Calculated properties

optB88-vdW gives Cs2SnHgBr6 (cesium tin mercury bromide) (R-3) (remark: doubtful: the gap is so narrow that the bands may be inverted) a reciprocal of the direction-averaged inverse hole effective mass of 0.463 m0.

EV93 predicts that Be2HgZnSe4 (Cm) has a reciprocal of the direction-averaged inverse hole effective mass of 0.396 m0.

DFT-PBEsol gives ordered TiNiGe0.5Si0.5 (R3m) a reciprocal of the direction-averaged inverse hole effective mass of 0.949 m0, an arithmetic mean of the Voigt and Reuss shear moduli of 96.08 GPa, an E_Hill of 241.6 GPa, an elastic stiffness c11 of 299.1 GPa and an elastic stiffness c12 of 103.0 GPa.

SCAN+rVV10 gives ScCuOTe (P4/nmm) a reciprocal of the direction-averaged inverse hole effective mass of 0.405 m0.